Simulation summary

| compound | symmetry | case | method | remark | result |
|---|---|---|---|---|---|
| ZrTi3Te8 | R-3m | sheet, 1 layer | r²SCAN+D3(BJ) | - | cleavage energy 0.36 J/m² |
| Ba2RuAlO6 | R-3m | neutral missing Ba atom (site 1 of 2), 40-atom cell | SOGGA | not the ground state; doubtful: the moment doesn't fit the electron count, so bands are partly filled on this k-mesh | net spin moment of the cell 0.725 μB; largest spin moment on one atom 1.541 μB |
| La2Pd4AgSi3 | P-4m2 | Li substituting for Pd (site 2 of 3), 1 in 16 | AM05 | doubtful: it includes the strain energy of another functional's geometry | substitution energy 1.29 eV |
| Nb4V2Mo3 (11-20) | P-3m1 | 9.0 Å film | vdW-DF-cx | doubtful: it includes the strain energy of another functional's geometry | surface energy 2.90 J/m² |
| ordered GaP0.375As0.625 | P2 | neutral missing P atom (site 2 of 2), 32-atom cell | r2SCAN meta-GGA | - | mean outward shift of the defect site's first shell of neighbours -0.257 Å; largest shift of a host atom 0.383 Å |
| delta-AuSn | P63/mmc | As substituting for Au, 1 in 16 | GAM | - | density of states within about 0.4 eV of the Fermi level 0.385 states/eV per atom |
| CaSiN2 | I-42d | Ge substituting for Si, 1 in 16 | DFT-LDA | doubtful: it includes the strain energy of another functional's geometry | substitution energy 2.44 eV |
| ordered Mn5Ge1.5Si1.5 | P-62m | neutral interstitial N atom, 32-atom cell, from the pure elements | MACE-MPA-0 (machine-learned potential) | - | formation energy -0.63 eV |
| CuCo3Ni2S8 | R3m | Cd atom occupying a Ni lattice site (4-fold site), 1 in 4 | DFT-LDA | - | density of states within about 0.4 eV of the Fermi level 0.443 states/eV per atom |
| Sr2Zr3O8 | C2/m | - | HISS | - | computed band gap 6.39 eV |
| TiMo2TaSi4 | Pmm2 | - | SCAN | - | density of states within about 0.4 eV of the Fermi level 0.440 states/eV per atom |
| HfTa2WSi2 | Fmm2 | - | r²SCAN+D3(BJ)-ATM | - | density of states within about 0.4 eV of the Fermi level 0.560 states/eV per atom |
| CsRbHCl (11-20) | R3m | 6.8 Å film | TASK | - | ionization potential 3.53 eV |
| Rh2Al5 | P63/mmc | Mg atom occupying an Al lattice site (next to 8 Al and 4 Rh), 1 in 20 | OFR2 | - | density of states within about 0.4 eV of the Fermi level 0.250 states/eV per atom |
| TaPt2Ni (100) | Pmmn | 11.0 Å film | BLYP | - | work function 4.45 eV |
| Pb3CdS2Se2 | R-3m | (11-20) surface, 10.4 Å film | r²SCAN+SOC | doubtful: it includes the strain energy of another functional's geometry | surface energy 0.33 J/m² |
| BeZnTe2 | Pmc21 | - | PBEsol+D3(BJ) | - | formation energy -0.30 eV per atom |
| CsLiCd3O4 | Cm | - | TM | - | mean electron effective mass 0.24 electron masses |
| GeSi4C2 | Cm | Al atom occupying a Si lattice site (site 5 of 8), 1 in 24 | PET-MAD-S 1.6 (machine-learned potential) | - | substitution energy 0.95 eV |
| BeZn2SSe2 (100) | Imm2 | 5.7 Å film | sX-LDA | - | computed smallest direct gap 2.971 eV |
| Ba3In2P4 | C2/c | Si substituting for In, 1 in 8 | r2SCAN meta-GGA | - | computed widest gap near the Fermi level 1.460 eV; computed gap between filled and empty levels 0.000 eV |
| β-SrSi2 | - | Zr atom occupying a Sr lattice site, 1 in 10 | SOGGA | doubtful: it includes the strain energy of another functional's geometry | substitution energy 0.52 eV |
| SrMnSn | P4/nmm | neutral Sn interstitial, 24-atom cell, from the pure elements | SevenNet-l3i5 (machine-learned potential) | - | formation energy 0.92 eV |
| YZn2Ge2 | Cmcm | - | r2SCAN meta-GGA | - | computed band gap 0.00 eV |